First-principles data

UNi2As2 [P4/nmm]; PBEsol+SOC; N(E) within ~0.2 eV of EF: 1.473 states/eV per atom; largest single-site spin moment (m_max): 1.613 Bohr magnetons; maximum absolute site-resolved orbital moment m_orb: 2.520 Bohr magnetons
InGa5PAs5 [Pm], neutral vacancy on the Ga sublattice (site 2 of 5), 24-atom simulation cell; r²SCAN; average outward movement of the atoms coordinating the defect site: -0.121 Å; largest host-atom relaxation distance: 0.209 Å
SrPt3Si2 [P6/mmm]; HSE12; N(E) within ~0.4 eV of EF: 0.381 states/eV per atom
ordered Ta0.5Nb0.5C [P4/nmm]; MACE-MPA-0 (machine-learned potential); ΔHf: -0.59 eV per atom
Li2Cu2TeO6 [C2/m], substitutional Cd on the Li site, 1-in-8 replacement; BEEF-vdW (remark: doubtful: it includes the strain energy of another functional's geometry); energy of substitution: 2.26 eV
Sr3CoRuO6 [R-3c], substitutional Fe on the Ru site, 1-in-4 replacement; vdW-DF-C09 (remark: doubtful: the moment doesn't fit the electron count, so bands are partly filled on this k-mesh); net μ_spin per cell: 17.71 Bohr magnetons; largest single-site spin moment (m_max): 2.579 Bohr magnetons
Ti2CSb (11-20) [R-3m], 4.8 Å thick film; PBEsol; E_vac − EF: 4.14 eV
Zr2InN, thin film exposing the (11-20) face, about 10 Å thick, orientation given in the ordered crystal's axes, with aluminum in place of the outermost indium; HSE06; theoretical band gap Eg: 0.00 eV
ZrSe2 [R-3m], 2D sheet, 1 monolayer; r2SCAN+D3(BJ)-ATM; ΔHf: -1.51 eV per atom
ordered In0.625Ga0.25Al0.125N [P3m1], substitutional Zn on the In site (site 1 of 5), 1-in-20 replacement; HSE06 (remark: doubtful: the k-mesh, or the interpolation on it, may be too coarse); theoretical largest gap near EF: 1.241 eV
Co3Ag [P-6m2], (11-20) surface, 5.2 Å film; WC; N(E) within ~0.2 eV of EF: 1.012 states/eV per atom; largest single-site spin moment (m_max): 1.848 Bohr magnetons
Pd3Au8 (001) [C2/m], 9.9 Å thick film; PET-MAD-S 1.6 (machine-learned potential); E_surf: 1.44 J/m2
Ge6TeSe3S2 [P1]; PBEsol; energy of mixing ΔE_mix (reference states: Ge6TeSe5 and Ge6TeS5, both in space group Cm): 2.474 meV per atom
BiSb3SeTe5 [Cm], 2D sheet, thickness of 2 layers; PET-OMAD-S+D3(BJ) (machine-learned potential); energy of cleavage: 0.78 J/m2
AuZn [P213]; r2SCAN+D4; N(E) within ~0.4 eV of EF: 0.231 states/eV per atom
Ag3Sn4 [C2/m], (001) surface, 16.6 Å film; r2SCAN+SOC (remark: doubtful); N(E) within ~0.2 eV of EF: 0.378 states/eV per atom
ordered In0.5Ga0.5S0.5Te0.5 [R3m], 2D sheet, 1 monolayer; PET-MAD-S 1.6+D3(BJ) (machine-learned potential); energy of cleavage: 0.33 J/m2
Mg2Zn4Se2S3Te [Cm]; SCAN (remark: doubtful: it includes the strain energy of another functional's geometry); ΔHf: -1.01 eV per atom
Y2Ge3N4O3 [P-421m]; HSE06; theoretical lowest direct band-gap energy E_dir: 4.059 eV
MnRh3Zn4 [P4/mmm], neutral vacancy on the Mn sublattice, relative to the pure elements, supercell of 32 atoms; PBEsol; ΔEf: 0.33 eV
NaSr2InBr6 [R3], neutral vacancy on the Br sublattice (site 1 of 2), 30-atom simulation cell; LDA (remark: doubtful: it relaxed to a cell whose proportions differ from the given one's by over 8%); net μ_spin per cell: 1 Bohr magnetons; largest single-site spin moment (m_max): 0.394 Bohr magnetons
NpCl4 (110) [I41/amd], 17.4 Å thick film; PBEsol; average nearest-neighbor distance ⟨dNN⟩: 2.587 Å; extent of the slab's atomic coordinates along the surface normal: 17.49 Å; minimum interatomic distance: 2.451 Å
Ru2PtGa3 [Cmmm]; PBEsol; softest optical mode frequency at q = 0 (negative if unstable): 80.40 cm⁻¹
2H-NbSe2 [P63/mmc]; rev-vdW-DF2; N(E) within ~0.4 eV of EF: 0.738 states/eV per atom